Crystal & Space group & Theory & Result \\
\hline
tetragonal Sn$_{10}$Ir$_{4}$La$_{5}$ & P4/mbm & DFT-r2SCAN & average QTAIM atomic volume of La 23.2 Å³; average QTAIM atomic volume of Ir 25.9 Å³; average QTAIM atomic volume of Sn 25.6 Å³ \\
trigonal InAg$_{2}$Cs$_{3}$F$_{9}$ & P$\bar{3}$m1 & DFT-r2SCAN & μ_Ag 0.30 μ_B \\